Simulation summary

HISS gives a near-interface Sb_Si defect on a Si DB site (three N neighbors) in the SiO2/Si3N4 stack (depth in a-Si3N4 = 6.8 Å, relative to interface 1) (remark: one site in one model; shallow levels aren't counted; the defect moves or rebonds away from this site) a stable charge state q at EF = EV (amorphous Si3N4) of 1 e and a most stable charge state when EF lies at the CBM of a-Si3N4 of -2 e.